## monoclinic ZnCd2Hg4STe6 (space group Cm, monoclinic)
GGA-PBEsol results
E_mix (ref. Cd3Hg4STe6 and Zn3Hg4STe6, both Cm): -1.418 meV atom⁻¹

## orthorhombic VMo (space group Pmmn, orthorhombic), tantalum on the vanadium site (Ta_V) (next to 8 Mo and 6 V), Ta doping level: 25%
vdW-DF-cx results
electronic density of states near the Fermi level (within about 0.4 eV): 0.843 states/eV per atom

## tetragonal YFe2GeP (100) (space group I4mm, tetragonal), 3.9 Å thick film
GGA-PBEsol results
net magnetic moment μ: 0.4 μB per atom

## monoclinic Zn3CdHg6S4Te6 (space group Pm, monoclinic)
SG4 results
formation energy from the elements: -0.2 eV atom⁻¹

## Co4PtNi3 (space group R3m)
EAM (force field) results
B0: 180 GPa

## orthorhombic CaPbSn2Te4 (space group Imma, orthorhombic)
GGA-PBEsol results
formation energy from the elements: -0.6 eV atom⁻¹

## tetragonal Ti5TaIn4 (space group P4/mmm, tetragonal)
GGA-PBEsol results
B0: 114 GPa

## rhombohedral Sb (space group R-3m, rhombohedral), lithium at a substitutional site (LiSb), 1 out of 32
vdW-DF-C09 results
remark: doubtful: it includes the strain energy of another functional's geometry
substitution energy: 0.1 eV

## InGaSeTe, antimony on the selenium site (SbSe) in a sheet, 1 out of 9
r²SCAN results
remark: doubtful
work function: 5.7 eV

## tetragonal Cs2TlVSe4 (space group I-42m, tetragonal)
WC results
calculated VBM–CBM gap: 1.6 eV

## Hf2Co3Ge (space group P63/mmc)
HSE results
remark: doubtful: it includes the strain energy of another functional's geometry
formation energy from the elements: -0.2 eV atom⁻¹

## Mg3BN3 (space group P4/mmm)
HISS results
calculated minimum direct energy gap: 2.180 eV

## Mg8Au3Sn2 (space group Cmmm)
r2SCAN-L results
remark: doubtful: it includes the strain energy of another functional's geometry
formation energy from the elements: -0.3 eV atom⁻¹

## TiPd3 (space group I4/mmm), (100) surface, 7.7 Å film
DFT-LDA results
electronic density of states near the Fermi level (within about 0.2 eV): 0.637 states/eV per atom

## orthorhombic Sc2Zr3Ti3P4 (space group Pmm2, orthorhombic)
PBEsol+DMFT results
largest lasting magnetic moment of any d shell in the paramagnetic regime: 0.251 μ_B
largest instantaneous d-shell moment m_inst: 1.659 μ_B
quasiparticle mass enhancement factor m*/mb: 1.113

## tetragonal Ru3Ir2NiAl2 (110) (space group P4/mmm, tetragonal), 3.9 Å thick film
r2SCAN+rVV10 results
surface energy per unit area: 3.0 J m⁻²